Calculated properties

Formula; Symmetry; Functional; Result
LiZr2Si2; P4/mbm; GGA-PBE; "density 4.64 g/cm³; energy above the convex hull of competing phases 93 meV atom⁻¹; cohesive energy of the solid 5.29 eV atom⁻¹; DOS(EF) 0.29 per eV per atom"
KBaCu2Te4; I4mm; r²SCAN; "density 5.72 g/cm³; energy above the convex hull of competing phases 36 meV atom⁻¹; cohesive energy of the solid 3.28 eV atom⁻¹; DOS(EF) 0.25 per eV per atom"
LuBiSe3; C2/m; vdW-DF3-opt2; "density 7.39 g/cm³; energy above the convex hull of competing phases 33 meV atom⁻¹"
BaLaBiNiO6; I-4; r2SCAN+U; "density 7.72 g/cm³; energy above the convex hull of competing phases 38 meV atom⁻¹"